r²SCAN+rVV10 predicts that TaW2MoS8 (space group P-6m2) (+0.5% biaxial strain in the (0001) plane) has a DOS near EF (about ±0.4 eV) of 0.167 states/eV per atom.